Calculated properties

DFT-r2SCAN predicts that monoclinic Be3TiO5 (space group P21) has a shear modulus of 100 GPa and a Young's modulus (Y) of 248 GPa.
DFT-r2SCAN predicts that orthorhombic MoCoB (space group Pnma) has a shear modulus of 195 GPa and a Young's modulus (Y) of 489 GPa.
r2SCAN+U predicts that cubic LiCo4FeO8 (space group F-43m) has a shear modulus of 86 GPa and a Young's modulus (Y) of 226 GPa.
DFT-r2SCAN predicts that monoclinic ZrV2O7 (space group C2/c) has a shear modulus of 15 GPa and a Young's modulus (Y) of 39 GPa.
DFT-r2SCAN predicts that hexagonal Mn2Ge (space group P-62m) has a shear modulus of 64 GPa and a Young's modulus (Y) of 163 GPa.
DFT-r2SCAN gives tetragonal CaMg8Ag4 (space group I4/mmm) a shear modulus of 25 GPa and a Young's modulus (Y) of 65 GPa.
DFT-r2SCAN gives hexagonal La3IrBe3B2 (space group P-62m) a shear modulus of 40 GPa and a Young's modulus (Y) of 104 GPa.
DFT-PBEsol gives zinc-blende MgSe (space group F-43m) a shear modulus of 15 GPa and a Young's modulus (Y) of 41 GPa.
DFT-r2SCAN gives tetragonal CaBeGe (space group I41md) a shear modulus of 49 GPa and a Young's modulus (Y) of 117 GPa.
DFT-PBEsol gives tetragonal Mg3Pd6Sn (space group P4/mmm) a shear modulus of 53 GPa and a Young's modulus (Y) of 139 GPa.
DFT-r2SCAN gives tetragonal Pd3PtAl4 (space group I4/mmm) a shear modulus of 57 GPa and a Young's modulus (Y) of 154 GPa.
DFT-r2SCAN predicts that hexagonal CaAg5 (space group P6/mmm) has a shear modulus of 29 GPa and a Young's modulus (Y) of 76 GPa.